compound & symmetry & case & theory & remark & energy relative to the P21/c structure [meV/atom] \\
\hline
fluorite hafnia & - & - & r²SCAN & doubtful: it includes the strain energy of another functional's geometry & 99.99 \\
hexagonal NaSb & P63/mmc & starting from the wurtzite structure & r2SCAN+rVV10 & doubtful: it includes the strain energy of another functional's geometry & 733.5 \\